Calculated properties

Crystal	Symmetry	Theory	G [GPa]	Young's modulus (Y) [GPa]
CuCd2InS4	I-42m, tetragonal	PBEsol	22	59
CaCu4As2	R-3m	r2SCAN+rVV10	24	67
AgCrF6	P-1, triclinic	r2SCAN+U	17	43
LiMoN2	R3m, rhombohedral	r²SCAN	80	208